1. SbBr3 (space group R-3), sheet, 2 layers: r2SCAN+D4 VBM depth below vacuum 7.0 eV
2. monoclinic silver carbonate, (0 0 1) slab, film 15.0 angstroms in thickness: DFT (PBE) VBM depth below vacuum 6.1 eV